1. H2Si2O3 (space group P321): G₀W₀@r2SCAN offset of the lowest direct bandgap above the fundamental bandgap in one-shot GW before excitonic corrections 0.34 eV
2. Pb₄Po₃Sr₁₂Te₁₃ (space group R3m), treated as non-magnetic: r2SCAN+rVV10 formation energy -1.59 eV atom⁻¹
3. B₆Be₄H₂₇Li (space group P4₂): r2SCAN meta-GGA density ρ 0.55 g/cc, signed distance to the hull of all other phases (positive above) 34 meV per atom, cohesive energy per atom 3.21 eV atom⁻¹
4. Au₇Cs₉Sn₂ (space group P-42m): r2SCAN meta-GGA net spin moment 0.00 Bohr magnetons per atom
5. CaCl₆Hg₂ (space group P-31m): HSE06 hybrid DFT calculated E_g 3.48 eV
6. BGaO₅Si (space group P2₁/c): r2SCAN meta-GGA average volume per atom 12.9 Å^3/atom
7. BRu₂V (space group P2₁/m): r2SCAN meta-GGA average volume per atom 11.4 Å^3/atom
8. YCoC (space group P42/mmc), (001) surface: r2SCAN meta-GGA surface energy γ 2.16 J m⁻²
9. Ti5V2N8 (space group I4/mmm): r2SCAN meta-GGA max. atomic moment 1.20 Bohr magnetons, J_s 0.00 T, magnitude of the spin polarisation P at the Fermi energy 0.00 %, energy of the lowest non-ferromagnetic order relative to the ferromagnetic state -149 meV per magnetic atom
10. Ca₂O₅Sc₂ (space group Cmcm): r2SCAN meta-GGA density ρ 3.73 g/cc, signed distance to the hull of all other phases (positive above) 34 meV per atom, cohesive energy per atom 6.49 eV atom⁻¹
11. ordered InSb₀.₇₅As₀.₂₅ (space group P-43m), (110)-oriented surface: r2SCAN+rVV10 surface energy γ 0.57 J m⁻²
12. Th2OsTe (space group R-3m): r2SCAN+rVV10 modulus of rigidity (G) 41 GPa, elastic modulus 107 GPa
13. Be4Te3Se (space group P-4m2): AFQMC on cohesion (against r2SCAN) cohesive energy correction ΔE_coh from AFQMC -0.01 eV atom⁻¹
14. CaF₆Hg₂ (space group P-31m): r2SCAN meta-GGA average volume per atom 15.9 Å^3/atom
15. Cr₃O₁₂Si₄ (space group C2): r2SCAN+U+rVV10 B_0 145 GPa
16. CoHO₂ (space group Pmn2₁), (110)-oriented surface, treated as non-magnetic: r2SCAN+rVV10 surface energy γ 1.81 J m⁻²